First-principles data

CuAu-I ordered InGaAs2 (P-4m2), In on As's site, In and Ga in alternate (001) planes (the real alloy is mostly random), charge +2 by r2SCAN meta-GGA (remark: the ground state's spin is unsure) -> mean Bader charge on 2 As atoms at 4.1 Å from the defect centre -0.66 e, QTAIM charge of a single As atom 4.3 Å away from the defect centre -0.67 e, QTAIM charge of a single As atom 4.4 Å away from the defect centre -0.67 e, mean Bader charge on 2 As atoms at 4.5 Å from the defect centre -0.66 e, QTAIM charge of a single In atom 4.6 Å away from the defect centre 0.71 e